Simulation summary

Sn₂PbSi₅ [No. 8] was studied in r2SCAN meta-GGA, where its volumetric mass density equals 4.726 g/cc, its mean nearest-neighbour (NN) spacing equals 2.455 Å, its lattice parameter a equals 13.85 Å, its b equals 4.167 Å, its c equals 7.222 Å and its β (conventional cell) equals 99.46 degrees. Within HSE06 hybrid DFT, Zr₂N₂Te [No. 194] (remark: without LO-TO splitting) is found to have a highest Γ-point phonon frequency of 630 1/cm. Within r2SCAN meta-GGA, SrAlGaS₂Se₂ [No. 40] is found to have a volumetric mass density of 3.780 g/cc, a mean nearest-neighbour (NN) spacing of 2.437 Å, a lattice parameter a of 10.84 Å, a b of 10.75 Å, a c of 6.127 Å and an average nearest-neighbor distance around Ga (CN = 4) of 2.357 Å. Hf₃WAl₂ [No. 164] was studied in HSE06 hybrid DFT (remark: doubtful: it includes the strain energy of another functional's geometry), where its heat of formation equals -0.3 eV atom⁻¹. MgCd₃S₄ [No. 215] ((001) biaxial strain, ε_∥ = -2.4%, ε_⊥ = 0) was studied in PET-OMat-S (machine-learned potential) (remark: without LO-TO splitting), where its highest Γ-point phonon frequency equals 348 1/cm. Within BEEF-vdW, NbGe₂ [No. 139] is found to have a wavenumber of the lowest-lying optical phonon at the Brillouin zone centre (negative if imaginary) of 155.3 1/cm. Within GFN1-xTB (tight binding), GeSi8C [R3m] (+1.5% biaxial strain in the (10-10) plane, other dimensions held) (remark: doubtful: so small a gap may close between the k-points) is found to have a theoretical electronic band gap of 0.0 eV. In2AlGaTe4 [P1] was studied in PBE0, where its theoretical electronic band gap equals 1.2 eV.